Calculated properties

| compound | case | functional | remark | most positive stable charge state [e] | lower end of the stable charge-state range [e] |
|---|---|---|---|---|---|
| cubic SrTiO3 | Gd_Sr | r²SCAN with HSE06 band edges | a further charge may be stable; this method missed its lab check | 1 | 0.00 |
| C-type Dy2O3 | Bi_Dy, Wyckoff 8a site, 6-fold coordinated by O, mean neighbour distance 2.28 Å | r²SCAN with HSE06 band edges | a further charge may be stable | 2 | -2 |